Relaxed structures from a DFT study of RhCl(CO)2 adsorbed on Al/Rh-terminated RhAl(110) precovered with 5.9 Cl per nm²

They can include metastable forms and reference structures, such as a clean host or a free molecule. Learned potentials proposed many of the starting structures, and made any amorphous part.

A slab (Al32C2Cl7O2Rh33), relaxed in rev-vdW-DF2 with the first 32 atoms held:
76
Lattice="10.3569 0 0 -3.4523 9.7646 0 0 0 27.5" pbc="T T F"
Rh 0.863 1.221 6
Al 3.452 1.221 6
Rh 6.042 1.221 6
Al 8.631 1.221 6
Al 0 3.662 6
Rh 2.589 3.662 6
Al 5.178 3.662 6
Rh 7.768 3.662 6
Rh -0.863 6.103 6
Al 1.726 6.103 6
Rh 4.315 6.103 6
Al 6.905 6.103 6
Al -1.726 8.544 6
Rh 0.863 8.544 6
Al 3.452 8.544 6
Rh 6.042 8.544 6
Al 0 0 8.114
Rh 2.589 0 8.114
Al 5.178 0 8.114
Rh 7.768 0 8.114
Rh -0.863 2.441 8.114
Al 1.726 2.441 8.114
Rh 4.315 2.441 8.114
Al 6.905 2.441 8.114
Al -1.726 4.882 8.114
Rh 0.863 4.882 8.114
Al 3.452 4.882 8.114
Rh 6.042 4.882 8.114
Rh -2.589 7.324 8.114
Al 0 7.324 8.114
Rh 2.589 7.324 8.114
Al 5.179 7.324 8.114
Rh 0.872 1.221 10.195
Al 3.456 1.221 10.23
Rh 6.039 1.232 10.214
Al 8.628 1.226 10.235
Rh 2.568 3.671 10.211
Al 5.176 3.666 10.195
Rh -0.873 6.102 10.214
Al 1.725 6.104 10.213
Rh 4.322 6.095 10.18
Al 6.908 6.111 10.195
Al -1.714 8.543 10.219
Rh 0.869 8.54 10.226
Al 3.452 8.541 10.212
Rh 6.017 8.546 10.186
Rh 7.804 3.638 10.258
Al -0.003 3.651 10.25
Rh 5.952 4.984 12.14
Rh 2.551 0.032 12.235
Rh 4.415 2.429 12.181
Rh 0.94 4.851 12.21
Rh -2.528 7.266 12.182
Rh 2.572 7.347 12.188
Rh 4.373 9.694 12.204
Al 6.882 9.671 12.291
Rh 9.501 2.413 12.355
Al 5.204 0.015 12.511
Al 1.818 2.501 12.491
Al -1.706 4.856 12.543
Al 0.009 7.306 12.538
Al 6.94 2.457 12.566
Al 3.463 4.907 12.561
Al 5.186 7.327 12.796
Rh 0.744 1.202 14.217
Cl 6.998 4.343 14.267
Cl 0.283 9.021 14.322
Cl 6.769 0.766 14.357
Cl 3.71 3.455 14.389
Cl -0.046 5.683 14.365
C -0.718 2.433 14.491
Cl 3.541 6.946 14.483
Cl 6.863 7.818 14.451
O 9.154 2.921 15.443
C 1.767 1.168 15.865
O 2.335 1.209 16.861

A slab (Al32C2Cl7O2Rh33), relaxed in rev-vdW-DF2 with the first 32 atoms held:
76
Lattice="10.3569 0 0 -3.4523 9.7646 0 0 0 27.5" pbc="T T F"
Rh 0.863 1.221 6
Al 3.452 1.221 6
Rh 6.042 1.221 6
Al 8.631 1.221 6
Al 0 3.662 6
Rh 2.589 3.662 6
Al 5.178 3.662 6
Rh 7.768 3.662 6
Rh -0.863 6.103 6
Al 1.726 6.103 6
Rh 4.315 6.103 6
Al 6.905 6.103 6
Al -1.726 8.544 6
Rh 0.863 8.544 6
Al 3.452 8.544 6
Rh 6.042 8.544 6
Al 0 0 8.114
Rh 2.589 0 8.114
Al 5.178 0 8.114
Rh 7.768 0 8.114
Rh -0.863 2.441 8.114
Al 1.726 2.441 8.114
Rh 4.315 2.441 8.114
Al 6.905 2.441 8.114
Al -1.726 4.882 8.114
Rh 0.863 4.882 8.114
Al 3.452 4.882 8.114
Rh 6.042 4.882 8.114
Rh -2.589 7.324 8.114
Al 0 7.324 8.114
Rh 2.589 7.324 8.114
Al 5.179 7.324 8.114
Rh 0.877 1.216 10.178
Al 3.433 1.218 10.228
Rh 6.03 1.216 10.195
Al 8.635 1.237 10.191
Al 0 3.659 10.22
Rh 2.583 3.671 10.189
Al 5.157 3.662 10.235
Rh 7.749 3.687 10.219
Rh -0.868 6.116 10.233
Rh 4.298 6.114 10.201
Al 6.893 6.105 10.226
Al -1.729 8.529 10.221
Rh 0.883 8.52 10.246
Al 3.442 8.556 10.245
Rh 6.036 8.558 10.18
Al 1.73 6.105 10.255
Rh 2.472 0.017 12.191
Rh 7.752 0.107 12.192
Rh -0.864 2.442 12.155
Rh 4.208 2.453 12.206
Rh 0.914 4.81 12.213
Rh 5.963 4.904 12.221
Rh 7.738 7.278 12.21
Al 5.184 7.421 12.302
Al 0.01 0.004 12.426
Al 6.85 2.445 12.383
Rh 2.567 7.368 12.378
Al 3.396 4.799 12.501
Al 8.627 4.882 12.528
Al 0.012 7.296 12.541
Al 1.739 9.757 12.465
Al 1.704 2.409 12.823
Cl 9.101 0.583 14.279
Cl 4.995 1.295 14.33
Cl 7.107 3.796 14.267
Rh 4.248 6.212 14.271
Cl -0.639 8.569 14.33
Cl -0.272 5.24 14.354
Cl 6.598 7.142 14.51
C 2.629 7.314 14.467
Cl 1.621 2.353 14.985
O 2.076 7.766 15.399
C 4.118 4.962 15.745
O 4.072 4.197 16.597

A slab (Al32C2Cl7O2Rh33), relaxed in rev-vdW-DF2 with the first 32 atoms held:
76
Lattice="10.3569 0 0 -3.4523 9.7646 0 0 0 27.5" pbc="T T F"
Rh 0.863 1.221 6
Al 3.452 1.221 6
Rh 6.042 1.221 6
Al 8.631 1.221 6
Al 0 3.662 6
Rh 2.589 3.662 6
Al 5.178 3.662 6
Rh 7.768 3.662 6
Rh -0.863 6.103 6
Al 1.726 6.103 6
Rh 4.315 6.103 6
Al 6.905 6.103 6
Al -1.726 8.544 6
Rh 0.863 8.544 6
Al 3.452 8.544 6
Rh 6.042 8.544 6
Al 0 0 8.114
Rh 2.589 0 8.114
Al 5.178 0 8.114
Rh 7.768 0 8.114
Rh -0.863 2.441 8.114
Al 1.726 2.441 8.114
Rh 4.315 2.441 8.114
Al 6.905 2.441 8.114
Al -1.726 4.882 8.114
Rh 0.863 4.882 8.114
Al 3.452 4.882 8.114
Rh 6.042 4.882 8.114
Rh -2.589 7.324 8.114
Al 0 7.324 8.114
Rh 2.589 7.324 8.114
Al 5.179 7.324 8.114
Rh 0.882 1.211 10.193
Al 3.448 1.215 10.201
Rh 6.028 1.227 10.205
Al 8.631 1.229 10.206
Al -0.009 3.666 10.217
Rh 2.568 3.679 10.21
Al 5.173 3.656 10.229
Rh 7.771 3.668 10.224
Rh -0.87 6.117 10.226
Rh 4.316 6.099 10.195
Al 6.902 6.098 10.226
Al -1.723 8.528 10.211
Rh 0.902 8.508 10.239
Al 3.444 8.542 10.227
Rh 6.033 8.567 10.188
Al 1.734 6.098 10.254
Rh 2.515 0.004 12.166
Rh 4.341 2.354 12.185
Rh 9.443 2.447 12.186
Rh 0.898 4.814 12.225
Rh 5.985 4.887 12.224
Rh -2.563 7.274 12.211
Rh 4.359 9.737 12.184
Al 5.238 7.391 12.318
Rh 2.602 7.309 12.352
Al 1.702 2.418 12.495
Al 6.888 2.409 12.506
Al 3.421 4.786 12.508
Al 0.033 7.301 12.53
Al 1.731 9.729 12.489
Al -3.44 9.762 12.514
Al 8.621 4.872 12.559
Cl 6.931 3.89 14.349
Rh 4.309 6.211 14.276
Cl -0.375 8.733 14.332
Cl 6.545 0.531 14.354
Cl -0.295 1.314 14.401
Cl 3.049 2.495 14.374
Cl -0.293 5.156 14.399
C 2.583 7.075 14.463
Cl 6.663 7.444 14.496
O 1.907 7.319 15.393
C 4.316 5.1 15.863
O 4.288 4.474 16.824

A slab (Al32C2Cl7O2Rh33), relaxed in rev-vdW-DF2 with the first 32 atoms held:
76
Lattice="10.3569 0 0 -3.4523 9.7646 0 0 0 27.5" pbc="T T F"
Rh 0.863 1.221 6
Al 3.452 1.221 6
Rh 6.042 1.221 6
Al 8.631 1.221 6
Al 0 3.662 6
Rh 2.589 3.662 6
Al 5.178 3.662 6
Rh 7.768 3.662 6
Rh -0.863 6.103 6
Al 1.726 6.103 6
Rh 4.315 6.103 6
Al 6.905 6.103 6
Al -1.726 8.544 6
Rh 0.863 8.544 6
Al 3.452 8.544 6
Rh 6.042 8.544 6
Al 0 0 8.114
Rh 2.589 0 8.114
Al 5.178 0 8.114
Rh 7.768 0 8.114
Rh -0.863 2.441 8.114
Al 1.726 2.441 8.114
Rh 4.315 2.441 8.114
Al 6.905 2.441 8.114
Al -1.726 4.882 8.114
Rh 0.863 4.882 8.114
Al 3.452 4.882 8.114
Rh 6.042 4.882 8.114
Rh -2.589 7.324 8.114
Al 0 7.324 8.114
Rh 2.589 7.324 8.114
Al 5.179 7.324 8.114
Rh 0.87 1.233 10.203
Al 3.461 1.225 10.209
Rh 6.041 1.229 10.223
Al 8.631 1.232 10.18
Al -0.011 3.653 10.204
Rh 2.587 3.652 10.207
Rh 7.72 3.69 10.214
Rh -0.853 6.099 10.188
Rh 4.291 6.106 10.209
Al 6.879 6.116 10.245
Al -1.72 8.549 10.193
Rh 0.897 8.53 10.211
Rh 6.034 8.535 10.193
Al 5.148 3.675 10.259
Al 1.727 6.101 10.259
Al 3.467 8.535 10.264
Rh 9.464 2.429 12.142
Rh -0.802 9.729 12.142
Rh 7.859 0.042 12.194
Rh 4.208 2.419 12.246
Rh 0.729 4.875 12.206
Rh -2.584 7.391 12.172
Rh 5.945 4.983 12.268
Al 0.043 0.031 12.408
Al 6.825 2.52 12.411
Al 3.357 4.786 12.415
Al 8.579 4.905 12.431
Rh 2.57 7.35 12.375
Al 0.042 7.308 12.485
Al 1.788 9.729 12.464
Al 1.668 2.423 12.668
Al 5.312 7.532 12.754
Cl 7.948 1.499 14.21
Cl 1.27 0.568 14.323
Cl 7.274 4.596 14.334
Rh 4.043 6.04 14.318
Cl 4.698 1.148 14.361
Cl 0.957 3.805 14.427
Cl -1.158 7.21 14.377
C 2.46 7.194 14.462
Cl 5.71 7.84 15.029
O 1.835 7.635 15.352
C 4.013 4.662 15.654
O 3.998 3.812 16.43

A slab (Al32C2Cl7O2Rh33), relaxed in rev-vdW-DF2 with the first 32 atoms held:
76
Lattice="10.3569 0 0 -3.4523 9.7646 0 0 0 27.5" pbc="T T F"
Rh 0.863 1.221 6
Al 3.452 1.221 6
Rh 6.042 1.221 6
Al 8.631 1.221 6
Al 0 3.662 6
Rh 2.589 3.662 6
Al 5.178 3.662 6
Rh 7.768 3.662 6
Rh -0.863 6.103 6
Al 1.726 6.103 6
Rh 4.315 6.103 6
Al 6.905 6.103 6
Al -1.726 8.544 6
Rh 0.863 8.544 6
Al 3.452 8.544 6
Rh 6.042 8.544 6
Al 0 0 8.114
Rh 2.589 0 8.114
Al 5.178 0 8.114
Rh 7.768 0 8.114
Rh -0.863 2.441 8.114
Al 1.726 2.441 8.114
Rh 4.315 2.441 8.114
Al 6.905 2.441 8.114
Al -1.726 4.882 8.114
Rh 0.863 4.882 8.114
Al 3.452 4.882 8.114
Rh 6.042 4.882 8.114
Rh -2.589 7.324 8.114
Al 0 7.324 8.114
Rh 2.589 7.324 8.114
Al 5.179 7.324 8.114
Rh 0.85 1.235 10.226
Al 3.426 1.216 10.244
Rh 6.027 1.227 10.189
Al 8.631 1.222 10.243
Rh 2.598 3.672 10.205
Al 5.174 3.674 10.231
Rh 7.794 3.653 10.235
Rh -0.856 6.093 10.199
Al 1.727 6.114 10.212
Rh 4.313 6.097 10.199
Al 6.902 6.096 10.188
Rh 6.04 8.55 10.196
Rh 0.822 8.561 10.198
Al 3.453 8.553 10.193
Al 0.009 3.656 10.277
Al -1.746 8.554 10.255
Rh 4.241 2.471 12.217
Rh 0.845 5.002 12.238
Rh 6.011 4.973 12.22
Rh 7.679 7.291 12.167
Rh 2.51 7.445 12.156
Rh 4.273 9.763 12.171
Rh 2.471 0.032 12.294
Rh 9.522 2.347 12.336
Al 6.801 2.502 12.312
Al 5.133 0.029 12.41
Al 1.742 2.552 12.41
Al -1.637 4.847 12.408
Al -0.027 7.337 12.429
Al 5.123 7.318 12.421
Al 3.513 4.887 12.482
Al 6.829 9.645 12.591
Cl 7.925 2.099 14.229
Cl 4.893 1.279 14.334
Cl 7.495 5.405 14.268
Cl 3.875 7.946 14.264
Rh 0.927 1.52 14.426
Cl 2.276 5.091 14.368
Cl -0.377 8.272 14.416
Cl 6.755 9.044 14.849
C 0.21 3.021 15.269
C 2.209 1.399 15.819
O -0.21 3.897 15.888
O 2.862 1.385 16.762

A slab (Al32C2Cl7O2Rh33), relaxed in rev-vdW-DF2 with the first 32 atoms held:
76
Lattice="10.3569 0 0 -3.4523 9.7646 0 0 0 27.5" pbc="T T F"
Rh 0.863 1.221 6
Al 3.452 1.221 6
Rh 6.042 1.221 6
Al 8.631 1.221 6
Al 0 3.662 6
Rh 2.589 3.662 6
Al 5.178 3.662 6
Rh 7.768 3.662 6
Rh -0.863 6.103 6
Al 1.726 6.103 6
Rh 4.315 6.103 6
Al 6.905 6.103 6
Al -1.726 8.544 6
Rh 0.863 8.544 6
Al 3.452 8.544 6
Rh 6.042 8.544 6
Al 0 0 8.114
Rh 2.589 0 8.114
Al 5.178 0 8.114
Rh 7.768 0 8.114
Rh -0.863 2.441 8.114
Al 1.726 2.441 8.114
Rh 4.315 2.441 8.114
Al 6.905 2.441 8.114
Al -1.726 4.882 8.114
Rh 0.863 4.882 8.114
Al 3.452 4.882 8.114
Rh 6.042 4.882 8.114
Rh -2.589 7.324 8.114
Al 0 7.324 8.114
Rh 2.589 7.324 8.114
Al 5.179 7.324 8.114
Rh 0.869 1.228 10.207
Rh 6.047 1.225 10.22
Al 8.64 1.229 10.248
Al 0.003 3.671 10.232
Rh 2.588 3.657 10.206
Al 5.174 3.659 10.203
Rh 7.776 3.656 10.214
Rh -0.883 6.111 10.199
Al 1.723 6.112 10.2
Rh 4.306 6.111 10.191
Al 6.889 6.102 10.227
Al -1.741 8.542 10.229
Rh 6.027 8.546 10.191
Rh 0.847 8.559 10.199
Al 3.448 8.555 10.232
Al 3.445 1.223 10.253
Rh 2.479 0.013 12.244
Rh 4.285 2.507 12.23
Rh 5.936 4.907 12.176
Rh 0.8 4.996 12.185
Rh 2.532 7.362 12.172
Rh 7.652 7.351 12.215
Rh 7.785 0.017 12.255
Rh -0.89 2.529 12.264
Al 5.16 0.036 12.416
Al 10.3 0.019 12.383
Al 6.957 2.45 12.429
Al 3.421 4.888 12.408
Al -0.037 7.356 12.438
Al 1.764 2.434 12.474
Al -1.727 4.894 12.455
Al 5.123 7.329 12.538
Cl 5.696 3.119 14.282
Cl 2.268 5.46 14.305
Cl 0.536 2.534 14.407
Cl 8.038 5.838 14.399
Cl -0.428 8.573 14.372
Cl 2.562 9.519 14.728
Cl 4.987 7.277 14.883
Rh 4.875 9.626 15.233
C 8.208 1.622 15.812
C 6.595 9.54 15.931
O 8.16 2.659 16.299
O -2.741 9.452 16.447

A slab (Al32Cl6Rh32), relaxed in rev-vdW-DF2 with the first 32 atoms held:
70
Lattice="10.3569 0 0 -3.4523 9.7646 0 0 0 27.5" pbc="T T F"
Rh 0.863 1.221 6
Al 3.452 1.221 6
Rh 6.042 1.221 6
Al 8.631 1.221 6
Al 0 3.662 6
Rh 2.589 3.662 6
Al 5.178 3.662 6
Rh 7.768 3.662 6
Rh -0.863 6.103 6
Al 1.726 6.103 6
Rh 4.315 6.103 6
Al 6.905 6.103 6
Al -1.726 8.544 6
Rh 0.863 8.544 6
Al 3.452 8.544 6
Rh 6.042 8.544 6
Al 0 0 8.114
Rh 2.589 0 8.114
Al 5.178 0 8.114
Rh 7.768 0 8.114
Rh -0.863 2.441 8.114
Al 1.726 2.441 8.114
Rh 4.315 2.441 8.114
Al 6.905 2.441 8.114
Al -1.726 4.882 8.114
Rh 0.863 4.882 8.114
Al 3.452 4.882 8.114
Rh 6.042 4.882 8.114
Rh -2.589 7.324 8.114
Al 0 7.324 8.114
Rh 2.589 7.324 8.114
Al 5.179 7.324 8.114
Rh 0.85 1.218 10.171
Al 3.443 1.224 10.223
Rh 6.016 1.241 10.214
Al 8.618 1.216 10.222
Al -0.016 3.666 10.225
Rh 2.579 3.679 10.177
Al 5.168 3.664 10.245
Rh 7.761 3.672 10.221
Rh -0.857 6.104 10.24
Rh 4.329 6.112 10.206
Al -1.731 8.536 10.199
Rh 0.87 8.539 10.206
Al 3.452 8.549 10.209
Rh 6.039 8.539 10.208
Al 1.732 6.108 10.257
Al 6.905 6.107 10.26
Rh 2.485 0.025 12.165
Rh 7.673 0.035 12.187
Rh 9.42 2.45 12.196
Rh 4.18 2.485 12.25
Rh -2.609 7.407 12.24
Rh 2.567 7.414 12.246
Al 1.678 2.412 12.338
Rh 0.905 4.797 12.27
Rh 5.935 4.912 12.268
Al 5.134 0.028 12.438
Al 3.408 4.923 12.378
Al 0.077 7.306 12.411
Al 10.304 0.014 12.457
Al 6.881 2.452 12.477
Al 8.568 4.918 12.453
Al 5.241 7.312 12.485
Cl -1.098 8.081 14.247
Cl 4.034 7.993 14.33
Cl 4.633 1.071 14.392
Cl -0.39 1.151 14.415
Cl 6.628 3.776 14.392
Cl -0.458 4.851 14.357
